Crystal  Symmetry  Case  Method  Remark  Result
CH$_2$OH_ads on cobalt (0001)  -  -  RPBE//rev-vdW-DF2  the same calculation in rev-vdW-DF2 missed its lab check  formation energy (against CH4(g), H2O(g) and H2(g)) 2.09 eV
Ni(EtCp) adsorbed on Ni-terminated δ-Ni2Si(100) (axes b < a < c)  -  -  r2SCAN+rVV10//rev-vdW-DF2  the same calculation in rev-vdW-DF2 missed its lab check  formation energy (against Ni(s), CH4(g) and H2(g)) 5.76 eV
Ti(HBr)N(ads) on TiN(100) with N/Ti termination  -  -  rev-vdW-DF2  this method missed its lab check; some starts fell apart, so it may be short-lived  formation energy (against Ti(s), HBr(g), NH3(g) and H2(g)) 0.52 eV
Rh(CH3C(O)CC(CH3)O)(acac) adsorbed on Al/Rh-terminated RhAl(110)  -  acac: acetylacetonate  rev-vdW-DF2  this method missed its lab check  formation energy (against Rh(s), CH4(g), H2O(g) and H2(g)) 9.36 eV
CNH$_2$ adsorbed on Al-terminated γ-TiAl(110)  -  -  optB88-vdW//rev-vdW-DF2  the same calculation in rev-vdW-DF2 missed its lab check  formation energy (against CH4(g), NH3(g) and H2(g)) 0.92 eV
F on O's site in amorphous In-Ga oxide (In:Ga = 1:5)  -  at an O site originally bonded to Ga at 1.85 Å, Ga at 1.85 Å, Ga at 1.89 Å, Fermi level at the conduction band minimum, against ½F2 and ½O2  HSE06 (relaxed in HSE06)  a learned potential made the glass; not checked against measurements; one site in one model  formation energy (charge +1) 0.16 eV
CH$_3$C(O)CHC(CH$_2$)O_ads on rhodium (211)  -  -  optB88-vdW//rev-vdW-DF2  the same calculation in rev-vdW-DF2 missed its lab check  formation energy (against CH4(g), H2O(g) and H2(g)) 3.82 eV
AlCl2 adsorbed on Al-terminated θ-CuAl2(001)  -  -  optB88-vdW//rev-vdW-DF2  the same calculation in rev-vdW-DF2 missed its lab check  formation energy (against Al(s), HCl(g) and H2(g)) -3.46 eV
atomic H adsorbed on Si-terminated CoSi2(111) precovered with 16.1 Si per nm²  -  1.12 nm² surface supercell  RPBE//rev-vdW-DF2  the same calculation in rev-vdW-DF2 missed its lab check on clean surfaces  formation energy (against H2(g)) -0.31 eV; change in adsorption energy from the clean surface (positive if weaker) -0.04 eV
SiH$_2$N(C(CH$_3$)(NCH(CH$_3$)$_2$))(CH(CH$_3$)$_2$) adsorbed on the (111) surface of NiSi terminated by both Ni and Si  -  -  optB88-vdW//rev-vdW-DF2  the same calculation in rev-vdW-DF2 missed its lab check  formation energy (against CH4(g), NH3(g), SiH4(g) and H2(g)) 4.13 eV
CCN adsorbed on the Si-terminated C54 TiSi$_2$(111) surface  -  -  optB88-vdW//rev-vdW-DF2  the same calculation in rev-vdW-DF2 missed its lab check; the surface itself rearranges  formation energy (against CH4(g), NH3(g) and H2(g)) 3.32 eV
Al(CH$_3$)_ads on ruthenium (10$\bar{1}$1)  -  -  RPBE//rev-vdW-DF2  the same calculation in rev-vdW-DF2 missed its lab check  formation energy (against Al(s), CH4(g) and H2(g)) -1.08 eV
Ti(cyclo[CCHCHCHCHCH]) adsorbed on Si/Ti-terminated Ti5Si3(0001)  -  -  RPBE//rev-vdW-DF2  the same calculation in rev-vdW-DF2 missed its lab check; its magnetic state may differ from rev-vdW-DF2's; the program warned about an electronic state  formation energy (against Ti(s), CH4(g) and H2(g)) 6.92 eV
Al  Fm-3m  interstitial Al, Al-Al dumbbell on Al's site, oriented about ⟨100⟩  PBEsol  not checked against measurements  formation energy 2.84 eV
F_O defect in a-In-Zn-O (In/Zn = 2/1)  -  n-type limit (E$_F$ at the CBM), ½F$_2$ and ½O$_2$ reservoirs, O site with pre-defect bonds In–O 2.11, 2.14, 2.16 Å and Zn–O 2.39 Å  DD-PBE0  a learned potential made the glass; not checked against measurements; one site in one model; includes a lasting rearrangement of the glass  formation energy (charge -1) -0.22 eV
Co(CO) adsorbed on Co/Si-terminated CoSi(100) precovered with 8.5 SiCl per nm²  -  1.17 nm² cell  r2SCAN+rVV10//rev-vdW-DF2  the same calculation in rev-vdW-DF2 missed its lab check on clean surfaces; the layer rearranges into a higher form than its reference, and a lower one may exist; the search may have missed a lower arrangement of the layer; the slab's lower magnetic state isn't used  formation energy (against Co(s), CH4(g), H2O(g) and H2(g)) 1.32 eV
(N$_2$)_i in a-InGaZnO$_4$ (3 K/ps quench)  -  at a site beside a void where it rests at charge 0 as an N2 molecule, with N bonded to Zn at 2.18 Å, and N bonded to In at 2.42 Å, Fermi level at the conduction band minimum, against N2 gas  r2SCAN  a learned potential made the glass; not checked against measurements; without dispersion; one site in one model  formation energy (charge 0) 1.14 eV
an interstitial N2 molecule in amorphous In-Ga-Zn oxide (In:Ga:Zn = 1:1:2)  -  at a site beside a void where it rests at charge 0 as an N2 molecule, with N bonded to no metal, and N bonded to no metal, Fermi level at the conduction band minimum, against N2 gas  HSE06 (relaxed in HSE06)  a learned potential made the glass; not checked against measurements; without dispersion; one site in one model  formation energy (charge 0) 0.99 eV
SiH$_3$_ads on molybdenum (110)  -  -  rev-vdW-DF2  this method missed its lab check  formation energy (against SiH4(g) and H2(g)) -2.11 eV
F interstitial in amorphous In-Ga-Zn-O (In:Ga:Zn = 3:1:2)  -  mean over sites, E$_F$ = E$_c$, versus ½F$_2$  HISS  a learned potential made the glass; not checked against measurements  formation energy (charge -1) -3.66 eV
SiClI adsorbed on the Si-terminated (112) surface of tetragonal MoSi$_2$  -  -  rev-vdW-DF2  this method missed its lab check  formation energy (against HCl(g), SiH4(g), HI(g) and H2(g)) -2.41 eV
N_O defect in a-Ga-Zn-O (Ga/Zn = 5/1)  -  on a threefold O site with Ga neighbors at 1.82, 1.84 and 1.95 Å in the pristine host, Fermi energy at the conduction band edge, with respect to ½N$_2$ and ½O$_2$  HSE06  a learned potential made the glass; not checked against measurements, and a related check on crystals missed; one site in one model; may include the glass's own relaxation; includes a lasting rearrangement of the glass  formation energy (charge +1) 4.93 eV
Cl_i in a-In-Zn-O (In:Zn = 1:2)  -  at a site where it rests at charge -1 as a chloride ion, with Cl bonded to Zn at 2.25 Å, Zn at 2.53 Å, In at 2.59 Å, Fermi level at the conduction band minimum, against ½Cl2  DD-PBE0  a learned potential made the glass; not checked against measurements; one site in one model  formation energy (charge -1) -0.54 eV
Cl_O defect in a-In-Ga-O (In/Ga = 3/1)  -  site: O, original bonds: In 2.15/2.16/2.17/2.21 Å, Fermi level: CBM, reference states: ½Cl$_2$ and ½O$_2$  r2SCAN  a learned potential made the glass; not checked against measurements; one site in one model  formation energy (charge +1) 2.45 eV
an O vacancy near the interface of amorphous HfO2 on amorphous InGa3Zn2O8  -  2.6 Å into the amorphous InGa3Zn2O8 from interface 2, at a site bonded to 1 Ga + 1 In + 1 Zn, Fermi level at the VBM of amorphous InGa3Zn2O8, against O2 molecules  HSE06  one site in one model; not checked against measurements  formation energy (charge +1) 1.61 eV; formation energy (charge 0) 3.99 eV
CHF$_2$_ads on iridium (211)  -  -  RPBE//rev-vdW-DF2  the same calculation in rev-vdW-DF2 missed its lab check  formation energy (against HF(g), CH4(g) and H2(g)) 2.02 eV
SiCl adsorbed on the Si-terminated NiSi$_2$(111) surface  -  -  rev-vdW-DF2  this method missed its lab check  formation energy (against SiH4(g), HCl(g) and H2(g)) -0.87 eV
interstitial F in amorphous In2O3  -  at a site where it rests at charge -1 as a fluoride ion, with F bonded to In at 2.15 Å, In at 2.19 Å, Fermi level at the conduction band minimum, against ½F2  HSE06 (relaxed in HSE06)  a learned potential made the glass; not checked against measurements; one site in one model  formation energy (charge -1) -2.55 eV
CH$_3$C adsorbed on the Al-terminated Al$_3$Ti(110) surface  -  -  optB88-vdW//rev-vdW-DF2  the same calculation in rev-vdW-DF2 missed its lab check  formation energy (against CH4(g) and H2(g)) 1.82 eV
SiH$_2$F on Ru/Si-terminated RuSi(110) (CsCl prototype)  -  -  r2SCAN+rVV10//rev-vdW-DF2  the same calculation in rev-vdW-DF2 missed its lab check  formation energy (against HF(g), SiH4(g) and H2(g)) -2.71 eV
F_O defect in a-In-Ga-O (In/Ga = 1/1)  -  threefold O site in the pristine host with Ga at 1.83 Å and In at 2.11 and 2.16 Å, E$_F$ = E$_C$, ½F$_2$ and ½O$_2$ as references  HSE06 (relaxed in HSE06)  a learned potential made the glass; not checked against measurements; one site in one model  formation energy (charge +1) -0.48 eV
N_O defect in a-Ga-Zn-O (Ga/Zn = 1/2)  -  O site with Ga–O = 1.85 Å and Zn–O = 1.97, 2.02, 2.12 Å before defect formation, E$_F$ = E$_{CBM}$, chemical potentials from ½N$_2$ and ½O$_2$  HSE06  a learned potential made the glass; not checked against measurements, and a related check on crystals missed; one site in one model  formation energy (charge +1) 6.35 eV; formation energy (charge -1) 4.02 eV